Formula & Symmetry & Functional & Theoretical smallest direct gap [eV] \\
\hline
KMnAs & P4/nmm & r²SCAN & 0.979 \\